Calculated properties

A (11-20)-oriented surface of Mn1 Se5 Zn4 (R3m, #160) (8.2 Å film) was studied in r2SCAN meta-GGA, where its electron affinity (EA) equals 3.8 eV. Within DFT (PBEsol), a (110)-oriented surface of C2 Ta1 V1 (P4/mmm, #123) (10.8 Å film) is found to have a mean nearest-neighbour distance of 2.086 angstrom, a film thickness measured between the outermost atomic centers of 8.719 angstrom and a shortest interatomic distance of 1.965 angstrom. A (11-20)-oriented surface of C1 Ge1 Si1 Sn1 (R3m, #160) (7.5 Å film) was studied in DFT (PBEsol), where its VBM depth below vacuum equals 4.5 eV. Within PBEsol+D3(BJ), a freestanding sheet of indium monotelluride (R3m, #160) (2 layers) (remark: doubtful) is found to have a VBM depth below vacuum of 4.9 eV. A (11-20)-oriented surface of ordered In0.5Al0.5P0.5As0.5 (R3m, #160) (4.1 Å film) was studied in PBEsol+D3, where its electron affinity (EA) equals 3.5 eV. A (110)-oriented surface of beta-cesium chloride (22.5 Å film) was studied in WC, where its surface energy σ equals 0.2 J/m2. The (010) surface of AgInS2 (Pna21) (8.2 Å film) was studied in r2SCAN meta-GGA, where its VBM depth below vacuum equals 6.1 eV. Within revTPSS, TiWAl2Sn2 (Cc) (remark: doubtful: it includes the strain energy of another functional's geometry) is found to have an E_mix (ref. TiWSn4 and TiWAl4, both Fdd2) of 23.34 meV/atom.